DFT results

YMoSbO7 (P-1); r2SCAN+rVV10; computed minimum vertical gap between the valence and conduction bands 2.38 eV